OH-terminated α-quartz SiO₂(0001) (geminal silanols, 9.7 OH/nm²), etch step (*O)SiCl3 + HCl(g) + H2O(g) → *OH + H2O(g) + SiCl4(g) (HCl breaking the last Si-O back bond, with H2O as the proton's relay; once the site has reacted with 1 HCl), periodic slab with a lateral area of 1.44 nm² by transition-state theory on HSE06-D3(BJ)//r²SCAN+rVV10 with a ωB97M-V cluster correction (remark: r2SCAN+rVV10 missed its lab check on barriers; a lower adsorbed state, with the proton already passed, may exist) -> log base 10 of the per-second reaction rate constant of the adsorbed species at 25 °C -7.5, log base 10 of the per-second reaction rate constant of the adsorbed species at 250 °C 1.1, log base 10 of the per-second reaction rate constant of the adsorbed species at 600 °C 5.7
amorphous InGaZnO4, O atom (neighbours Ga at 1.87 Å (which has 4 O), Ga at 1.92 Å (4 O), In at 2.11 Å (5 O); 2.56 Å from the defect) at an O vacancy (charge +2; the missing O was bonded to 2 In and 2 Ga; nearest metals Ga at 2.2 Å, In at 2.3 Å, Ga at 2.3 Å, In at 2.7 Å and Zn at 3.0 Å) by r2SCAN (remark: not checked against measurements; a learned potential made the glass; includes a lasting rearrangement of the glass; without the cell's charged background, about 0.2 eV higher per unit of positive charge; with the core hole its sign may differ) -> initial-state O 1s core-level binding energy shift relative to the O average in the defect-free film 0.76 eV, O 1s binding energy shift in the initial-state approximation, relative to the same atom without the defect 0.82 eV